Computed values

BaS<sub>4</sub>Ta<sub>2</sub> (Pbcm, #57) | HSE06 | calculated least direct gap 1.05 eV